DFT results

r2SCAN ΔSCF on r2SCAN+rVV10 geometries gives a Cl atom (in Cl2Hf; bonded to Hf; one of 2 alike) of the adsorbed product of the step O-H* + O-HfCl3* → (O)2HfCl2* + HCl (earlier: HfCl4 binds at O-H and loses Cl as HCl) on hydroxylated (0001) surface of α-Al2O3 with a bridging OH density of 15.3 nm⁻² (adsorbed at a surface density of 0.73 × 10¹⁴ per cm²) (remark: its lab check passed, but had no case like this; the product may have lower forms) a BE(Cl 2p3/2) relative to E_vac of the surface prior to adsorption (single-line experimental calibration) of 202.67 eV. RPBE ΔSCF on r2SCAN+rVV10 geometries gives a Cl atom (bonded to Mo, and to Si of the surface; one of 2 alike) of intact adsorbed MoOCl4 on clean Si-Co-Si trilayer-terminated CoSi2(111) (adsorbed at a surface density of 0.91 × 10¹⁴ per cm²) (remark: its lab check passed, but had no case like this; partly dissociated, with a bond stretched by over 18%; at best metastable, as a reacted form is lower) a Cl 2p3/2 binding energy (referenced to the Fermi level, calibrated to one measured line) of 198.73 eV. HSE06 ΔSCF on r2SCAN+rVV10 geometries gives a Cl atom (bonded to Al; accepting 3 H bonds from N; one of 2 alike) of intact adsorbed AlCl3 on AlN(10-10) with coadsorbed NH2 and H, one on each first-layer Al and N atom, respectively (adsorbed at a surface density of 1.08 × 10¹⁴ per cm²) (remark: its lab check passed, but had no case like this) a BE(Cl 2p3/2) relative to E_vac of the surface prior to adsorption (single-line experimental calibration) of 202.12 eV. PBEsol ΔSCF on r2SCAN+rVV10 geometries predicts that a Cl atom (bonded to Si) of intact adsorbed SiCl2 on hydroxylated monoclinic HfO2 (-111) facet with 2.3 terminal OH and 2.3 μ-OH groups per nm² (adsorbed at a surface density of 0.76 × 10¹⁴ per cm²) (remark: its lab check passed, but had no case like this; at best metastable, as a reacted form is lower) has a BE(Cl 2p3/2) relative to E_vac of the surface prior to adsorption (single-line experimental calibration) of 203.76 eV. PBEsol ΔSCF on r2SCAN+rVV10 geometries predicts that a Cl atom (bonded to Si of the surface; one of 2 alike) of reacted Cl2 (split into 2 × Cl (on Si)) on bare β-Si3N4 (0001) surface (adsorbed at a surface density of 0.67 × 10¹⁴ per cm²) (remark: its lab check passed, but had no case like this; the surface is metastable, as it has a lower form; other products may be lower) has a BE(Cl 2p3/2) relative to E_vac of the surface prior to adsorption (single-line experimental calibration) of 204.40 eV. RPBE ΔSCF on r2SCAN+rVV10 geometries predicts that a Cl atom (bonded to 3 Co of the surface; one of 3 alike) of reacted InCl3 (split into In (on Co) and 3 × Cl (on Co)) on bare (0001)-oriented cobalt surface (adsorbed at a surface density of 1.19 × 10¹⁴ per cm²) (remark: its lab check passed, but had no case like this; other products may be lower) has a Cl 2p3/2 binding energy (referenced to the Fermi level, calibrated to one measured line) of 198.77 eV. RPBE ΔSCF on r2SCAN+rVV10 geometries predicts that a Cl atom (bonded to Si) of intact adsorbed Si2Cl6 on distorted cubic TaN(100) without adsorbates (adsorbed at a surface density of 0.65 × 10¹⁴ per cm²) (remark: its lab check passed, but had no case like this; the thin slab distorts; the surface is metastable, as it has a lower form; partly dissociated, with a bond stretched by over 18%; the slab is probably too thin, so it may be 0.4 eV off; a charge-transfer final state, so the main line may lie higher) has a Cl 2p3/2 binding energy (referenced to the Fermi level, calibrated to one measured line) of 199.77 eV. PBEsol ΔSCF on r2SCAN+rVV10 geometries predicts that a Cl atom (in Cl3Zr; bonded to Zr, and to Zn of the surface) of reacted ZrCl4 (split into Cl3F2Zr (with F2 from the slab, on O and Zn) and Cl (on Zn)) on fluorinated wurtzite ZnO(10-10), with 11.9 F per nm² (coverage 0.75 per nm²) (remark: its lab check passed, but had no case like this; the surface is metastable, as it has a lower form; other products may be lower) has a BE(Cl 2p3/2) relative to E_vac of the surface prior to adsorption (single-line experimental calibration) of 205.85 eV. PBEsol ΔSCF on r2SCAN+rVV10 geometries predicts that a Cl atom (in Cl5Si2; bonded to Si; one of 4 alike) of the adsorbed product of the step O-H* + Si2Cl6 → O-Si(SiCl3)Cl2* + HCl (SiCl3 = trichlorosilyl) on hydroxyl-terminated bixbyite In2O3(111) with 3.4 bridging OH groups per square nanometer (adsorbed at a surface density of 0.56 × 10¹⁴ per cm²) (remark: its lab check passed, but had no case like this; the product may have lower forms) has a BE(Cl 2p3/2) relative to E_vac of the surface prior to adsorption (single-line experimental calibration) of 204.03 eV. r2SCAN ΔSCF on r2SCAN+rVV10 geometries gives a Cl atom (in Cl2Ti; bonded to Ti, and to Rh of the surface; one of 2 alike) of the adsorbed product of the step TiCl3* → TiCl2* + Cl* (earlier: TiCl4 dissociates at its bond to Cl) on bare Rh(111) (coverage 1.01 per nm²) (remark: its lab check passed, but had no case like this; the product may have lower forms) a Cl 2p3/2 binding energy (referenced to the Fermi level, calibrated to one measured line) of 198.45 eV. RPBE ΔSCF on r2SCAN+rVV10 geometries gives a Cl atom (bonded to 3 Mo of the surface) of reacted WOCl4 (split into Cl3OW (on Mo) and Cl (on Mo)) on bare (110)-oriented molybdenum surface (adsorbed at a surface density of 0.89 × 10¹⁴ per cm²) (remark: its lab check passed, but had no case like this; other products may be lower) a Cl 2p3/2 binding energy (referenced to the Fermi level, calibrated to one measured line) of 199.39 eV. HSE06 ΔSCF on r2SCAN+rVV10 geometries predicts that a Cl atom (in ClMoO2; bonded to Mo, and to Ga of the surface) of reacted MoO2Cl2 (split into ClMoO2 (on Ga and O) and Cl (on Ga)) on bare β-Ga2O3 (010) surface (adsorbed at a surface density of 0.73 × 10¹⁴ per cm²) (remark: its lab check passed, but had no case like this; the surface is metastable, as it has a lower form; other products may be lower) has a BE(Cl 2p3/2) relative to E_vac of the surface prior to adsorption (single-line experimental calibration) of 205.05 eV. HSE06 ΔSCF on r2SCAN+rVV10 geometries gives a Cl atom (bonded to Hf, and to Si of the surface) of intact adsorbed HfCl4 on unpassivated Si(111) surface in the 2×2 adatom–rest-atom structure (adsorbed at a surface density of 0.65 × 10¹⁴ per cm²) (remark: its lab check passed, but had no case like this; the real surface's full reconstruction is left out; partly dissociated, with a bond stretched by over 18%; at best metastable, as a reacted form is lower) a BE(Cl 2p3/2) relative to E_vac of the surface prior to adsorption (single-line experimental calibration) of 204.12 eV. PBEsol ΔSCF on r2SCAN+rVV10 geometries gives a Cl atom (in Cl3Ti; bonded to Ti; one of 3 alike) of the adsorbed product of the step Si-H* + TiCl4 → Si-TiCl3* + HCl on Si0.5Ge0.5(100)-(2×1), with one H on each dimer atom (coverage 0.82 per nm²) (remark: its lab check passed, but had no case like this; one random arrangement of the alloy; the product may have lower forms; less sure, as electrons probably drifted into a level that the hole pulls down) a BE(Cl 2p3/2) relative to E_vac of the surface prior to adsorption (single-line experimental calibration) of 203.78 eV. PBEsol ΔSCF on r2SCAN+rVV10 geometries gives a Cl atom (bonded to Mo, and to C of the surface) of intact adsorbed MoO2Cl2 on bare diamond(100), with symmetric dimers (2×1) (adsorbed at a surface density of 0.99 × 10¹⁴ per cm²) (remark: its lab check passed, but had no case like this; partly dissociated, with a bond stretched by over 18%) a BE(Cl 2p3/2) relative to E_vac of the surface prior to adsorption (single-line experimental calibration) of 205.60 eV. r2SCAN ΔSCF on r2SCAN+rVV10 geometries gives a Cl atom (bonded to Sn, and to Ir of the surface; one of 2 alike) of intact adsorbed SnCl4 on (111) surface of iridium with 25% of its fcc hollows occupied by oxygen in a 2×2 superstructure (adsorbed at a surface density of 0.98 × 10¹⁴ per cm²) (remark: its lab check passed, but had no case like this; at best metastable, as a reacted form is lower) a Cl 2p3/2 binding energy (referenced to the Fermi level, calibrated to one measured line) of 197.65 eV. PBEsol ΔSCF on r2SCAN+rVV10 geometries predicts that a Cl atom (bonded to Si; accepting an H bond from O) of intact adsorbed SiCl4 on hydroxylated monoclinic ZrO2(-111) surface (4.5 bridging OH/nm²) (adsorbed at a surface density of 0.75 × 10¹⁴ per cm²) (remark: its lab check passed, but had no case like this; partly dissociated, with a bond stretched by over 18%; a bond of the surface opens) has a BE(Cl 2p3/2) relative to E_vac of the surface prior to adsorption (single-line experimental calibration) of 203.36 eV. PBEsol ΔSCF on r2SCAN+rVV10 geometries predicts that a Cl atom (bonded to 3 Pd of the surface) of reacted HCl (split into Cl (on Pd) and H (on Pd)) on bare (111)-oriented palladium surface (adsorbed at a surface density of 0.95 × 10¹⁴ per cm²) (remark: other products may be lower) has a Cl 2p3/2 binding energy (referenced to the Fermi level, calibrated to one measured line) of 198.08 eV. r2SCAN ΔSCF on r2SCAN+rVV10 geometries predicts that a Cl atom (bonded to B; one of 3 alike) of intact adsorbed BCl3 on amorphous Si2N2O terminated with 1.7 NH2, 3.4 OH and 3.4 NH per nm² (adsorbed at a surface density of 0.85 × 10¹⁴ per cm²) (remark: its lab check passed, but had no case like this; one small patch, and a learned potential made the glass; the surface is metastable, as it has a lower form; a bond of the surface opens) has a BE(Cl 2p3/2) relative to E_vac of the surface prior to adsorption (single-line experimental calibration) of 203.31 eV. PBEsol ΔSCF on r2SCAN+rVV10 geometries gives a Cl atom (bonded to W, and to Al of the surface; Cl-W 2.73 Å, Cl-surface Al 2.26 Å; one of 2 alike) of intact adsorbed WCl6 on pristine NiAl (110) facet (adsorbed at a surface density of 1.08 × 10¹⁴ per cm²) (remark: its lab check passed, but had no case like this; partly dissociated, with a bond stretched by over 18%; may be in another magnetic state; at best metastable, as a reacted form is lower) a Cl 2p3/2 binding energy (referenced to the Fermi level, calibrated to one measured line) of 198.38 eV. PBEsol ΔSCF on r2SCAN+rVV10 geometries predicts that a Cl atom (in AlCl2; bonded to Al; accepting an H bond from O) of the adsorbed product of the step O-H* + AlCl3 → O-AlCl2* + HCl on amorphous Ta2O5 bearing 4.7 OH groups per square nanometer (adsorbed at a surface density of 0.79 × 10¹⁴ per cm²) (remark: its lab check passed, but had no case like this; one small patch, and a learned potential made the glass; the surface is metastable, as it has a lower form; the product may have lower forms) has a BE(Cl 2p3/2) relative to E_vac of the surface prior to adsorption (single-line experimental calibration) of 203.16 eV. r2SCAN ΔSCF on r2SCAN+rVV10 geometries gives a Cl atom (in Cl5Si2; bonded to Si; one of 5 alike) of the adsorbed product of the step O-H* + Si2Cl6 → O-Si(SiCl3)Cl2* + HCl (SiCl3 = trichlorosilyl) on GaAs(110) with coadsorbed OH and H, one on each first-layer Ga and As atom, respectively (adsorbed at a surface density of 0.74 × 10¹⁴ per cm²) (remark: its lab check passed, but had no case like this; the surface is metastable, as it has a lower form; the product may have lower forms) a BE(Cl 2p3/2) relative to E_vac of the surface prior to adsorption (single-line experimental calibration) of 205.29 eV. PBEsol ΔSCF on r2SCAN+rVV10 geometries predicts that a Cl atom (in Cl2P; bonded to P, and to Ti of the surface; one of 2 alike) of reacted PCl3 (split into Cl2P (on Ti) and Cl (on Ti)) on bare TiN(100) (coverage 0.86 per nm²) (remark: its lab check passed, but had no case like this; other products may be lower) has a Cl 2p3/2 binding energy (referenced to the Fermi level, calibrated to one measured line) of 199.50 eV. r2SCAN ΔSCF on r2SCAN+rVV10 geometries gives a Cl atom (bonded to Ta, and to W of the surface; one of 2 alike) of intact adsorbed TaCl5 on bare (110)-oriented tungsten surface (adsorbed at a surface density of 0.88 × 10¹⁴ per cm²) (remark: its lab check passed, but had no case like this; partly dissociated, with a bond stretched by over 18%; at best metastable, as a reacted form is lower) a Cl 2p3/2 binding energy (referenced to the Fermi level, calibrated to one measured line) of 199.22 eV.